Calculated properties

We ran ωB97M-V//r2SCAN+rVV10 on the reaction SiCl2(g) + Cl* → SiCl3* (insertion in a surface bond) at a surface Si atom on Cl-terminated Si(001)-(2×1) under +1.5% in-plane strain (2.44 nm² supercell) (remark: not checked against measurements) and found that its activation barrier from the adsorbed state is 0.49 eV, its transition-state energy relative to the separated reactants is 0.18 eV, its reverse activation energy is 1.77 eV and its maximum uphill energy along the reaction pathway, from any state to any later one is 0.49 eV.

When the etch step (*O)2SiF2 + MeOH(g) → (*O)SiF2(OCH3) + *OH (MeOH breaking the Si-O back bond) on α-quartz SiO2(0001) slab at a geminal hydroxyl coverage of 9.7 OH/nm² (cell area 1.44 nm²) is calculated with HSE06-D3(BJ)//r2SCAN+rVV10 (remark: r2SCAN+rVV10 missed its lab check on barriers; a higher saddle may lie on the way), the energy barrier from the adsorbed reactants to the transition state is 1.38 eV, the transition-state energy relative to the separated reactants is 0.61 eV and the reverse activation energy is 0.78 eV.